First-principles data

crystal & symmetry & case & theory & remark & result \\
\hline
polar orthorhombic (Pca21) HfO$_{2}$ with Mg on 6.25% of the cation sites and Ta on 12.5% of the cation sites & - & zero external stress, single Hf$_{26}$Ta$_{4}$Mg$_{2}$O$_{64}$ SQS cell, concerted ferroelectric switching by O migration across the cation layers via Pbcm & r²SCAN & not checked against measurements & polarization reversal barrier 180.8 meV per formula unit; reaction energy of polarization switching, E$_{final}$ − E$_{initial}$, without dopant rearrangement 4.0 meV per formula unit; ½ΔP on switching, c-axis component 71.9 μC/cm2 \\
zinc blende GeSi & - & substitutional Cr on the Ge site (Cr$_{\mathrm{Ge}}$), ordered structure, charge state -1, 3 unpaired electrons, free-carrier scattering neglected & r2SCAN + T-matrix and Boltzmann transport & this method missed its lab check on dopants that give free carriers; leaves out scattering by the defect's spin or reorientation; rough, as its electronic state depends on the k-points; the real, disordered material conducts heat much less well & critical defect concentration for a 10% drop in κ$_{L}$ at 300 K 5.2e+17 cm⁻³; critical defect concentration for a 50% drop in κ$_{L}$ at 300 K 1.3e+19 cm⁻³ \\
the reaction Ir(acac)3* → Ir(CH3C(O)CC(CH3)O)(acac)2* + H* on Ir(211) precovered with 1.1 acac per nm² & - & 1.82 nm² cell, acac: acetylacetonate & harmonic transition-state theory on r2SCAN+rVV10//rev-vdW-DF2 & the same calculation in rev-vdW-DF2 missed its lab check on clean surfaces' barriers; may be too fast, as any rise to the separated fragments isn't counted & log10 of the forward rate constant in s⁻¹ at 200 °C 4.4; log10 of the forward rate constant in s⁻¹ at 300 °C 6.0; log10 of the forward rate constant in s⁻¹ at 400 °C 7.1 \\
the reaction acac* + H2O2* → Hacac* + OOH* on Pt(111) & - & Hacac: acetylacetone (enol), acac: acetylacetonate & harmonic transition-state theory on optB88-vdW//rev-vdW-DF2 & the same calculation in rev-vdW-DF2 missed its lab check on barriers; a lower minimum lies just before the saddle & base-10 logarithm of the per-site forward rate constant in s⁻¹ at 200 °C and unit coverages 12.8; base-10 logarithm of the per-site forward rate constant in s⁻¹ at 300 °C and unit coverages 12.6; base-10 logarithm of the per-site forward rate constant in s⁻¹ at 400 °C and unit coverages 12.5 \\
amorphous Ga-Zn oxide (Ga:Zn = 5:1) & - & O atom (neighbours Ga at 1.90 Å (which has 3 O), Ga at 1.92 Å (4 O), Ga at 1.95 Å (5 O); 6.61 Å from the defect) at an O vacancy (charge +1; the missing O was bonded to 4 Ga; nearest metals Ga at 1.8 Å, Ga at 2.0 Å, Ga at 2.2 Å, Ga at 2.4 Å and Ga at 3.0 Å) & HSE06 on r2SCAN geometries & a learned potential made the glass; this form is never the stable one in HSE06 & s-orbital spin population in the atom's PAW sphere 0.011 electrons; p contribution to the atom's net spin in its projector augmented-wave (PAW) sphere 0.059 electrons \\
a free-standing (101) film of 8 cation layers cut from polar orthorhombic (Pca21) ZrO2 & - & polar axis c, with 3 H2O taken up on each face and 1 × (H⁺ taken off on the positive face and H⁺ added on the negative face) per 37 Å² cell & r2SCAN+rVV10 & not checked against measurements; the bare film is only metastable; sensitive to the arrangement of H & ΔIP vs. bare film (bulk VBM reference, mean of both surfaces) -1.20 eV \\
amorphous oxide of In and Ga in the atomic ratio 2:1 & - & In atom (bonded to 6 O; 3.87 Å from the defect) at an O vacancy (charge +2; the missing O was bonded to 2 In and 1 Ga; nearest metals Ga at 2.0 Å, In at 2.3 Å, In at 2.6 Å, Ga at 2.9 Å and Ga at 3.7 Å) & LAK on r2SCAN geometries & such values missed their lab check, which had only other elements; a learned potential made the glass & quadrupole coupling constant C_Q of ¹¹⁵In -221 MHz \\
C substituting for O together with added H near the amorphous SiO$_{2}$/amorphous InGaZnO$_{4}$ interface (structural model 2) & - & at a depth of 1.9 Å in amorphous InGaZnO$_{4}$ from interface 1 & HSE & one site in one model; this method missed its lab check & isotropic part of the C$\bar{1}$3 hyperfine tensor on the atom with the most spin, charge state +2 43.0 MHz \\
a-InGaZnO (In:Ga:Zn = 5:1:6) & - & In atom (with a share of the trapped electrons; neighbours O at 2.10, 2.42, 2.48, 2.49 and 2.56 Å; nearest metal Zn at 2.52 Å; 2.66 Å from the defect) at interstitial H (charge -1; as a hydroxyl; nearest metals Zn at 2.3 Å, Zn at 2.6 Å, In at 2.7 Å, In at 2.9 Å and In at 2.9 Å) & HSE06 ΔSCF on r2SCAN geometries & not checked against measurements; a learned potential made the glass; it may ionize in a larger cell; metals trap two of the electrons, and in HSE06 such forms are almost never as stable as charge +1; includes a lasting rearrangement of the glass; without the cell's charged background, about 0.2 eV higher per unit of positive charge & In 3d BE shift vs. mean In BE of the defect-free film -0.26 eV \\
amorphous Ga$_{2}$O$_{3}$ & - & O atom (bonded to 3 Ga; 2.84 Å from the defect) at interstitial H (charge -1; as a hydroxyl; nearest metals Ga at 2.4 Å, Ga at 2.5 Å, Ga at 2.7 Å, Ga at 2.9 Å and Ga at 3.2 Å) & r²SCAN & such values missed their lab check; a learned potential made the glass; metals trap two of the electrons; includes a lasting rearrangement of the glass & ¹⁷O C_Q 6.64 MHz; quadrupolar asymmetry parameter η$_{Q}$ 0.34 \\
an O vacancy with added H and F near the interface of nitrided SiO2 on the polar faces of 4H-SiC & - & 0.9 Å into the amorphous SiO2 from interface 1, the Si face, (0001), of 4H-SiC against nitrided SiO2 & HISS & one site in one model; shallow levels aren't counted & stable charge state at the VBM of 4H-SiC 2 e; lowest-formation-energy charge state at the 4H-SiC conduction band minimum 0.00 e \\
Bi$_{3}$SbTe$_{6}$ & R$\bar{3}$m, no. 166 & interstitial Mo atom (Mo$_{\mathrm{i}}$), chemically ordered alloy & r2SCAN+rVV10 & this charge state isn't settled & Bader charge of the Mo atom in charge state +2 0.79 e; Bader charge of the Mo atom in charge state +1 0.73 e; Bader charge of the Mo atom in charge state 0 0.56 e \\
the reaction Si3H8* → SiH3SiH2SiH2* + H* on Si-terminated PtSi(011) (axes b < a < c) precovered with 5.1 F per nm² & - & 1.58 nm² cell & optB88-vdW//rev-vdW-DF2 & the same calculation in rev-vdW-DF2 missed its lab check on clean surfaces' barriers; it may split as it lands & forward activation barrier from the adsorbed reactant 0.48 eV \\
the gas-phase addition Mo((CH3)3CN)2(N(CH3)2)2 + BH3 → MoH(BH2NC(CH3)3)((CH3)3CN)(N(CH3)2)2 & - & - & transition-state theory with Eckart tunneling on ωB97M-V//ωB97X-D3(BJ) & not checked against measurements; in ωB97M-V at 300 °C it's limited by collisions, so only an upper bound; overstated, as the saddle lies below the reactants; may be far slower at low pressure; the pair may be trapped as a complex & log10 P$_{rxn}$ (per collision, T = 100 °C, high-pressure limit) 0.0; log10 P$_{rxn}$ (per collision, T = 200 °C, high-pressure limit) 0.0; log10 P$_{rxn}$ (per collision, T = 300 °C, high-pressure limit) -0.1; log10 P$_{rxn}$ (per collision, T = 400 °C, high-pressure limit) -0.3 \\
reaction of W(CH$_{3}$)$_{4}$(NH$_{2}$)$_{2}$ with NH$_{3}$ to form W(CH$_{3}$)$_{3}$(NH$_{2}$)$_{3}$ and CH$_{4}$ in the gas phase & - & - & ωB97X-D3(BJ) & - & d(W-C) for the reacting bond of reactant 1 2.14 Å; W-C Mayer BO (reacting bond, reactant 1) 1.08; q$_{Hirshfeld}$(W) in the first reactant 0.66 e; H–N interatomic distance for the bond undergoing reaction in the second reactant 1.01 Å; Mayer bond order in reactant 2 of the H–N bond involved in the reaction 1.00 \\
monoclinic HfO$_{2}$ & P2$_{1}$/c, no. 14 & Sr–Ta defect pair (Sr$_{\mathrm{Hf}}$–Ta$_{\mathrm{Hf}}$), q = -2, S = 1/2, approximately C1 symmetry & DD-PBE0 on HSE06 geometries & - & combined contribution of all hafnium atoms to the net spin magnetisation 0.08 electrons; combined contribution of all oxygen atoms to the net spin magnetisation 0.26 electrons; combined contribution of all strontium atoms to the net spin magnetisation 0.00 electrons; combined contribution of all tantalum atoms to the net spin magnetisation 0.66 electrons \\
diamond-cubic Ge & - & C–N defect pair (C$_{\mathrm{Ge}}$–N$_{\mathrm{Ge}}$), at the measured lattice, charge -1, C3v symmetry, local vibrational mode: the 3rd highest of 3, shared by the defect's N and C & GGA-PBEsol & the cell may be too small & ω$_{harm}$ (64-site cell, 1 k-point) 300 1/cm \\
SiH$_{3}$I on the Sc/Si-terminated ScSi(010) surface (c < a < b setting) & - & - & detailed balance with unit sticking on rev-vdW-DF2 & this method missed its lab check on binding energies; a pose with a barely broken bond is lower; some starts fell apart, so it may be short-lived & lg(k$_{des}$/s⁻¹) at T = 200 °C -3.7; lg(k$_{des}$/s⁻¹) at T = 300 °C -0.2; lg(k$_{des}$/s⁻¹) at T = 400 °C 2.1 \\
bixbyite Y$_{2}$O$_{3}$ & - & substitutional Ti on the Y site (Ti$_{\mathrm{Y}}$), charge +2, spin 1/2, on the Y site with 6 O at a mean 2.28 Å, about C1 symmetry, nucleus: O with 1 Ti at 1.94 Å and 3 Y at 2.41 to 2.51 Å, 2.98 Å from the atom with the most spin & HSE & - & l = 1 component of the spin population in the atom's PAW sphere 0.027 electrons \\
fourth transition state in the aqueous cleavage of the Si-N bond of SiF$_{3}$-NHSi(CH$_{3}$)$_{3}$ (a cluster model of SiCN) by HF & - & 3 further explicit waters, etchant at 1 mol/L, associative path; at this point: Si-N breaks and H transfer & ωB97M-V/SMD//B3LYP-D4 & - & Wiberg bond index of the Si–N bond to the leaving group 0.04; IAO net charge q(Si) of the central atom 2.05 e; IAO atomic charge on the departing N atom -1.01 e \\
a-InGaZnO (In:Ga:Zn = 2:1:3) & - & O atom (bonded to 3 In and 1 Zn; 3.99 Å from the defect) at an O vacancy holding two H (charge 0; as two H on metals; the missing O was bonded to 1 Ga and 3 Zn; nearest metals Zn at 1.9 Å, Zn at 2.0 Å, Zn at 2.5 Å, Ga at 3.2 Å and Zn at 3.3 Å) & HSE06 on r2SCAN geometries & such values missed their lab check; a learned potential made the glass & ¹⁷O C_Q -2.97 MHz \\
an intermediate of the gas-phase ligand exchange ReCl5 + Al(CH3)3 → Re(CH3)Cl4 + Al(CH3)2Cl & - & triplet, with both the old and the new bonds & ωB97X-D3(BJ) & - & Re–Cl distance (bond broken in the reaction) 2.47 Å; Mayer bond order of the Re–Cl bond broken in the reaction 0.54; Al–C distance (bond broken in the reaction) 2.23 Å; Mayer bond order of the Al–C bond broken in the reaction 0.40; distance between the Re and C atoms that become bonded in the reaction 2.26 Å; Re-C MBO (bond formed on reaction) 0.77 \\
initially bare Si(111), with adatoms and rest atoms (2×2), after adsorbing 2.6 I per nm² & - & 1.53 nm² cell & HSE06//r2SCAN+rVV10 & a rebuilt layer, which a real surface needn't reach; r2SCAN+rVV10 missed its lab check on level shifts & valence band maximum of the slab's upper half relative to vacuum -5.13 eV; E$_{CBM}$ − E$_{vac}$ for the slab's top half -4.23 eV \\
zircon (ZrSiO$_{4}$) & - & substitutional La on the Zr site (La$_{\mathrm{Zr}}$), charge 0, spin 1/2, about C1 symmetry, nucleus: Si with 4 O at 1.59 to 1.65 Å, 1.65 Å from the atom with the most spin & HSE & the defect's images may have set the spin's place; the isotropic part lacks core polarization & isotropic ²⁹Si hyperfine parameter A$_{iso}$ 24.9 MHz; b(²⁹Si) (A∥ = a + 2b) -0.93 MHz \\